compound	symmetry	case	method	remark	average electron effective mass [m_0]
KTlI2	R-3m	at 8 GPa	r²SCAN	-	0.72
Ag2InBS4	I-4	-	WC	-	0.16
GaPO$_{4}$	C2/m, no. 12	on the lattice of GaVO4	PBEsol	-	0.26
HfWO$_{5}$	Pm, no. 6	-	PBEsol	doubtful	0.93
CdI2-type NiO$_{2}$	-	+1.6% uniaxial strain along [1-100]	rVV10	doubtful: it relaxed to a cell whose proportions differ from the given one's by over 8%	0.74
C$_{10}$H$_{4}$Br$_{2}$N$_{4}$S$_{4}$	P2$_{1}$/c, no. 14	at 1 GPa	rVV10	-	1.66
GaAl$_{4}$PAs$_{4}$	Imm2, no. 44	-	HLE17	-	0.15
CsSrP	P4/nmm, no. 129	-	LDA (VWN)	-	0.23
LiClF6	R-3	-	r²SCAN	doubtful	4.85
Hg$_{2}$Be$_{3}$Se$_{3}$Te$_{2}$	Cm, no. 8	-2% uniaxial strain along [010]	r²SCAN	-	0.15
SrPbW$_{2}$Se$_{8}$	I$\bar{4}$, no. 82	-	AK13	doubtful	1.43
CoNb$_{2}$O$_{6}$	C2/m, no. 12	-	LDA+U	doubtful	7.23